Formula  Space group  Theory  Density of states within about 0.2 eV of the Fermi level [states/eV per atom]
Ni₄PtGe₃  #6  GGA-PBE  0.494